Calculated properties

[r²SCAN] cesium sodium mercury arsenide Cs2Na2HgAs2 (space group R-3m): CBM effective mass = 0.30 m0
[mBJ] Ti3Pt3Ge2Pb (space group I-4m2) (remark: doubtful): CBM effective mass = 2.78 m0
[r²SCAN] half-Heusler BiNiY (space group F-43m), at 2 GPa: CBM effective mass = 0.70 m0
[LDA] Al2MgGeN4 (space group I-42m): CBM effective mass = 0.57 m0
[HSE06] lead zinc selenide Pb3ZnSe4 (space group P4/mmm): CBM effective mass = 0.35 m0
[PBEsol] ordered Cs0.5Rb0.5CdP (space group P4mm): CBM effective mass = 0.26 m0
[r2SCAN+D3(BJ)-ATM] K2MgSiS4 (space group I-42m): CBM effective mass = 0.59 m0
[r²SCAN] cesium calcium arsenide CsCa4As3 (space group P4/mmm): CBM effective mass = 0.46 m0
[MVS] SbTaO4 (space group Cmc21): CBM effective mass = 1.38 m0
[LDA] Cd5OS4 (space group I-4m2): CBM effective mass = 0.08 m0
[OFR2] potassium thallium gallium selenide K2TlGaSe6 (space group Cm) (remark: doubtful: the gap is so narrow that the bands may be inverted): CBM effective mass = 0.52 m0
[WC] CaLuLiS3 (space group C2/m): CBM effective mass = 0.37 m0
[rVV10] GeIBr2 (space group C2/m): CBM effective mass = 0.88 m0
[r²SCAN] strontium silver selenide SrAg2Se2 (space group P-3m1): CBM effective mass = 0.13 m0
[TM] Pb3Cd2SeTe4 (space group R-3m) (remark: doubtful: the gap is so narrow that the bands may be inverted): CBM effective mass = 0.16 m0
[rSCAN] Ga2In4P3As3 (space group P3m1): CBM effective mass = 0.05 m0
[r²SCAN] kesterite copper cadmium germanium sulfide (space group I-4): CBM effective mass = 0.14 m0
[LDA] ordered Ga0.5Al0.5P0.75Sb0.25 (space group Cm) (remark: doubtful): CBM effective mass = 0.17 m0
[PBEsol] ScMgNS (space group P4/mmm): CBM effective mass = 0.34 m0
[rev-vdW-DF2] Pb4AsI5 (space group C2/m): CBM effective mass = 0.18 m0
[r²SCAN] lead mercury sulfide PbHg2S3 (space group Cc): CBM effective mass = 0.33 m0
[LDA (VWN)] AuRb4HCl2 (space group P2/m): CBM effective mass = 0.44 m0
[r²SCAN] ordered BiAl0.75Ga0.25O3 (space group P-1): CBM effective mass = 0.49 m0
[r2SCAN+D3(BJ)-ATM] As4S5 (space group P21): CBM effective mass = 0.85 m0